[LDA] Heusler YPd₂In, compare: structure: V_0 (LDA) = 18.15 Å^3/atom, E_f (LDA) = -0.856 eV per atom
[r2SCAN] Rb2TiO3 [I4mm] (remark: without LO-TO splitting): ω_max(Γ) = 806 cm-1